Relaxed structures from a DFT study of SiMe3Cl adsorbed on bare Ge(111), with adatoms and rest atoms (2×2)

They can include metastable forms and reference structures, such as a clean host or a free molecule. Learned potentials proposed many of the starting structures, and made any amorphous part.

A slab (C3ClGe75H21Si), relaxed in r2SCAN+rVV10 with the first 36 atoms held:
101
Lattice="13.8561 0 0 -6.928 11.9997 0 0 0 31" pbc="T T F"
H 0.021 0.011 5.003
H 6.934 0.01 5
H 3.463 1.998 5.003
H 10.391 2.024 5.003
H 0.006 4.01 5
H 6.949 4.011 5.003
H 3.463 6.024 5.003
H 10.391 5.998 5.003
H 0.021 8.011 5.003
H 6.934 8.01 5
H -3.465 10.024 5.003
H 3.463 9.998 5.003
Ge 0 0 6.544
Ge 6.928 0 6.544
Ge 3.464 2 6.544
Ge 10.392 2 6.544
Ge 0 4 6.544
Ge 6.928 4 6.544
Ge -3.464 6 6.544
Ge 3.464 6 6.544
Ge 0 8 6.544
Ge 6.928 8 6.544
Ge -3.464 10 6.544
Ge 3.464 10 6.544
Ge 4.619 0 7.36
Ge 11.547 0 7.36
Ge 1.155 2 7.36
Ge 8.083 2 7.36
Ge -2.309 4 7.36
Ge 4.619 4 7.36
Ge 1.155 6 7.36
Ge 8.083 6 7.36
Ge -2.309 8 7.36
Ge 4.619 8 7.36
Ge -5.773 10 7.36
Ge 1.155 10 7.36
Ge 4.702 0.005 9.795
Ge 11.551 0.005 9.837
Ge 8.046 1.934 9.795
Ge 1.119 2.073 9.795
Ge -2.226 4.006 9.795
Ge 4.623 4.005 9.837
Ge 1.117 5.934 9.795
Ge 8.047 6.071 9.795
Ge -2.303 8.001 9.839
Ge 4.701 8.004 9.795
Ge 8.045 9.934 9.795
Ge 1.121 10.072 9.795
Ge 2.311 0.001 10.235
Ge 9.24 4 10.236
Ge 2.311 8 10.238
Ge 9.259 0.003 10.73
Ge 5.768 2.019 10.729
Ge 12.696 1.989 10.727
Ge 2.331 4.004 10.728
Ge -1.159 6.016 10.738
Ge 5.768 5.989 10.729
Ge -4.597 8.002 10.727
Ge -1.159 9.988 10.727
Ge 5.767 10.018 10.729
Ge 2.322 0.024 12.62
Ge 9.248 4.027 12.62
Ge 2.321 8.028 12.621
Ge 9.08 0.016 13.23
Ge 5.869 1.869 13.229
Ge -1.065 2.154 13.228
Ge 2.148 4.015 13.227
Ge -1.06 5.867 13.241
Ge 5.86 6.151 13.231
Ge 9.075 8.012 13.226
Ge 5.865 9.867 13.229
Ge -1.063 10.153 13.227
Ge 0.109 0.009 13.766
Ge 3.424 1.928 13.772
Ge 10.346 2.105 13.764
Ge 7.04 4.011 13.771
Ge 10.353 5.928 13.776
Ge 3.415 6.102 13.766
Ge 0.109 8.008 13.771
Ge 3.421 9.927 13.779
Ge -3.51 10.1 13.759
Ge 6.936 0.011 14.481
Ge 0.009 4.002 14.488
Ge 6.929 8.007 14.48
Ge 2.316 0.007 15.199
Ge 9.251 4.016 15.202
Ge 2.305 8.005 15.203
H -4.173 8.138 16.308
H -1.507 9.692 16.308
Cl -1.386 6.422 17.028
C -4.103 8.029 17.393
C -1.446 9.578 17.393
H 9.253 7.098 17.665
H -0.389 9.554 17.665
H -4.66 8.856 17.842
H -1.891 10.47 17.843
Si -2.331 8.042 17.949
C -2.18 7.781 19.784
H -2.658 6.849 20.088
H -1.133 7.738 20.089
H -2.658 8.6 20.326

A slab (C3ClGe75H21Si), relaxed in r2SCAN+rVV10 with the first 36 atoms held:
101
Lattice="13.8561 0 0 -6.928 11.9997 0 0 0 31" pbc="T T F"
H 0.021 0.011 5.003
H 6.934 0.01 5
H 3.463 1.998 5.003
H 10.391 2.024 5.003
H 0.006 4.01 5
H 6.949 4.011 5.003
H 3.463 6.024 5.003
H 10.391 5.998 5.003
H 0.021 8.011 5.003
H 6.934 8.01 5
H -3.465 10.024 5.003
H 3.463 9.998 5.003
Ge 0 0 6.544
Ge 6.928 0 6.544
Ge 3.464 2 6.544
Ge 10.392 2 6.544
Ge 0 4 6.544
Ge 6.928 4 6.544
Ge -3.464 6 6.544
Ge 3.464 6 6.544
Ge 0 8 6.544
Ge 6.928 8 6.544
Ge -3.464 10 6.544
Ge 3.464 10 6.544
Ge 4.619 0 7.36
Ge 11.547 0 7.36
Ge 1.155 2 7.36
Ge 8.083 2 7.36
Ge -2.309 4 7.36
Ge 4.619 4 7.36
Ge 1.155 6 7.36
Ge 8.083 6 7.36
Ge -2.309 8 7.36
Ge 4.619 8 7.36
Ge -5.773 10 7.36
Ge 1.155 10 7.36
Ge 4.7 0.006 9.795
Ge 11.553 0.009 9.839
Ge 8.045 1.936 9.794
Ge 1.118 2.073 9.795
Ge -2.227 4.004 9.795
Ge 4.623 4.005 9.837
Ge 1.117 5.934 9.794
Ge 8.048 6.073 9.795
Ge -2.306 8.005 9.837
Ge 4.701 8.005 9.795
Ge 8.047 9.935 9.794
Ge 1.119 10.073 9.795
Ge 2.311 0.003 10.238
Ge 9.24 4.002 10.238
Ge 2.311 8.001 10.235
Ge 9.258 0.005 10.727
Ge 5.767 2.019 10.73
Ge 12.698 1.992 10.738
Ge 2.331 4.003 10.728
Ge -1.162 6.019 10.728
Ge 5.768 5.989 10.728
Ge -4.598 8.003 10.729
Ge -1.161 9.989 10.728
Ge 5.768 10.02 10.727
Ge 2.32 0.016 12.621
Ge 9.248 4.016 12.621
Ge 2.321 8.018 12.619
Ge 9.075 0.015 13.226
Ge 5.864 1.868 13.23
Ge -1.066 2.152 13.242
Ge 2.147 4.013 13.228
Ge -1.061 5.865 13.228
Ge 5.864 6.149 13.229
Ge 9.08 8.011 13.23
Ge 5.87 9.865 13.226
Ge -1.069 10.152 13.23
Ge 0.108 0.01 13.772
Ge 3.418 1.923 13.772
Ge 10.348 2.097 13.773
Ge 7.039 4.007 13.772
Ge 10.35 5.921 13.772
Ge 3.419 6.097 13.767
Ge 0.108 8.009 13.767
Ge 3.422 9.925 13.763
Ge -3.512 10.099 13.772
Ge 6.929 0.007 14.48
Ge 0.008 4.012 14.49
Ge 6.936 8.002 14.48
Ge 2.304 0.01 15.204
Ge 9.25 4 15.204
Ge 2.316 8.009 15.199
H 5.437 10.285 16.311
H 2.755 11.823 16.304
Cl 12.456 1.551 17.04
C 5.487 10.394 17.397
C 2.819 11.927 17.39
H 9.24 0.853 17.666
H 6.541 10.421 17.68
H 5.042 9.497 17.837
H 2.266 11.093 17.832
Si 4.589 11.922 17.953
C 11.658 0.175 19.79
H 12.703 0.224 20.101
H 11.17 1.101 20.098
H 4.256 11.348 20.325

A slab (C3ClGe75H21Si), relaxed in r2SCAN+rVV10 with the first 36 atoms held:
101
Lattice="13.8561 0 0 -6.928 11.9997 0 0 0 31" pbc="T T F"
H 0.021 0.011 5.003
H 6.934 0.01 5
H 3.463 1.998 5.003
H 10.391 2.024 5.003
H 0.006 4.01 5
H 6.949 4.011 5.003
H 3.463 6.024 5.003
H 10.391 5.998 5.003
H 0.021 8.011 5.003
H 6.934 8.01 5
H -3.465 10.024 5.003
H 3.463 9.998 5.003
Ge 0 0 6.544
Ge 6.928 0 6.544
Ge 3.464 2 6.544
Ge 10.392 2 6.544
Ge 0 4 6.544
Ge 6.928 4 6.544
Ge -3.464 6 6.544
Ge 3.464 6 6.544
Ge 0 8 6.544
Ge 6.928 8 6.544
Ge -3.464 10 6.544
Ge 3.464 10 6.544
Ge 4.619 0 7.36
Ge 11.547 0 7.36
Ge 1.155 2 7.36
Ge 8.083 2 7.36
Ge -2.309 4 7.36
Ge 4.619 4 7.36
Ge 1.155 6 7.36
Ge 8.083 6 7.36
Ge -2.309 8 7.36
Ge 4.619 8 7.36
Ge -5.773 10 7.36
Ge 1.155 10 7.36
Ge 4.699 0.005 9.795
Ge 11.551 0.006 9.837
Ge 8.045 1.934 9.795
Ge 1.12 2.075 9.795
Ge -2.227 4.006 9.795
Ge 4.618 4.006 9.839
Ge 1.118 5.934 9.795
Ge 8.047 6.074 9.795
Ge -2.305 8.006 9.837
Ge 4.699 8.007 9.795
Ge 8.045 9.935 9.795
Ge 1.119 10.073 9.795
Ge 2.309 0.003 10.238
Ge 9.239 4.002 10.235
Ge 2.309 8.001 10.238
Ge 9.259 0.004 10.729
Ge 5.766 2.019 10.727
Ge 12.696 1.99 10.728
Ge 2.327 4.004 10.739
Ge -1.161 6.021 10.728
Ge 5.767 5.991 10.727
Ge -4.597 8.005 10.729
Ge -1.16 9.99 10.729
Ge 5.767 10.02 10.729
Ge 2.332 0.025 12.621
Ge 9.257 4.024 12.62
Ge 2.332 8.024 12.621
Ge 9.08 0.013 13.229
Ge 5.868 1.866 13.226
Ge -1.062 2.156 13.229
Ge 2.151 4.016 13.241
Ge -1.057 5.868 13.228
Ge 5.864 6.157 13.227
Ge 9.08 8.018 13.229
Ge 5.869 9.873 13.23
Ge -1.064 10.151 13.231
Ge 0.117 0.014 13.765
Ge 3.425 1.932 13.779
Ge 10.349 2.1 13.766
Ge 7.041 4.011 13.758
Ge 10.353 5.93 13.773
Ge 3.42 6.099 13.773
Ge 0.117 8.009 13.766
Ge 3.425 9.927 13.778
Ge -3.507 10.103 13.772
Ge 6.937 0.006 14.481
Ge 0.001 4.01 14.49
Ge 6.937 8.014 14.48
Ge 2.319 0.019 15.203
Ge 9.242 4.009 15.199
Ge 2.32 7.999 15.204
H 5.682 2.471 16.297
H 5.744 5.56 16.317
Cl 2.835 4.067 17.04
C 5.561 2.473 17.383
C 5.622 5.548 17.403
H 4.991 1.581 17.654
H 5.09 6.459 17.687
H 6.557 2.385 17.825
H 6.621 5.589 17.846
Si 4.714 4.025 17.953
C 4.424 4.019 19.79
H 3.844 3.146 20.093
H 3.88 4.911 20.104
H 5.376 3.996 20.325

A slab (C3ClGe75H21Si), relaxed in r2SCAN+rVV10 with the first 36 atoms held:
101
Lattice="13.8561 0 0 -6.928 11.9997 0 0 0 31" pbc="T T F"
H 0.021 0.011 5.003
H 6.934 0.01 5
H 3.463 1.998 5.003
H 10.391 2.024 5.003
H 0.006 4.01 5
H 6.949 4.011 5.003
H 3.463 6.024 5.003
H 10.391 5.998 5.003
H 0.021 8.011 5.003
H 6.934 8.01 5
H -3.465 10.024 5.003
H 3.463 9.998 5.003
Ge 0 0 6.544
Ge 6.928 0 6.544
Ge 3.464 2 6.544
Ge 10.392 2 6.544
Ge 0 4 6.544
Ge 6.928 4 6.544
Ge -3.464 6 6.544
Ge 3.464 6 6.544
Ge 0 8 6.544
Ge 6.928 8 6.544
Ge -3.464 10 6.544
Ge 3.464 10 6.544
Ge 4.619 0 7.36
Ge 11.547 0 7.36
Ge 1.155 2 7.36
Ge 8.083 2 7.36
Ge -2.309 4 7.36
Ge 4.619 4 7.36
Ge 1.155 6 7.36
Ge 8.083 6 7.36
Ge -2.309 8 7.36
Ge 4.619 8 7.36
Ge -5.773 10 7.36
Ge 1.155 10 7.36
Ge 4.702 0.006 9.794
Ge 11.551 0.006 9.839
Ge 8.044 1.936 9.795
Ge 1.12 2.074 9.795
Ge -2.227 4.005 9.795
Ge 4.622 4.006 9.84
Ge 1.119 5.934 9.795
Ge 8.045 6.073 9.795
Ge -2.305 8.005 9.839
Ge 4.701 8.005 9.794
Ge 8.046 9.933 9.793
Ge 1.119 10.075 9.794
Ge 2.311 0 10.231
Ge 9.238 4.002 10.236
Ge 2.311 8.004 10.232
Ge 9.257 0.005 10.729
Ge 5.766 2.019 10.733
Ge 12.697 1.991 10.73
Ge 2.33 4.004 10.735
Ge -1.16 6.019 10.73
Ge 5.767 5.99 10.733
Ge -4.599 8.002 10.729
Ge -1.16 9.99 10.728
Ge 5.768 10.019 10.728
Ge 2.323 0.024 12.613
Ge 9.255 4.021 12.62
Ge 2.323 8.019 12.613
Ge 9.075 0.018 13.23
Ge 5.863 1.87 13.235
Ge -1.066 2.15 13.233
Ge 2.156 4.014 13.237
Ge -1.061 5.871 13.233
Ge 5.859 6.151 13.235
Ge 9.075 8.01 13.23
Ge 5.868 9.866 13.229
Ge -1.065 10.154 13.229
Ge 0.115 0.007 13.765
Ge 3.421 1.924 13.778
Ge 10.346 2.102 13.771
Ge 7.038 4.01 13.763
Ge 10.35 5.925 13.777
Ge 3.417 6.103 13.773
Ge 0.115 8.012 13.766
Ge 3.422 9.93 13.76
Ge -3.51 10.096 13.754
Ge 6.931 0.009 14.485
Ge 0.006 4.008 14.476
Ge 6.931 8.006 14.485
Ge 2.322 0.001 15.192
Ge 9.232 4.009 15.202
Ge 2.322 8.016 15.192
Cl 4.634 4.014 16.562
H 1.67 2.486 17.104
H 1.655 5.513 17.097
H 2.881 1.575 18.024
C 2.257 2.472 18.025
C 2.24 5.535 18.02
H 2.854 6.438 18.02
Si 3.288 4.01 18.166
H 1.561 2.402 18.865
H 1.54 5.598 18.858
C 4.32 4.019 19.711
H 4.966 3.14 19.757
H 4.954 4.906 19.752
H 3.682 4.017 20.599
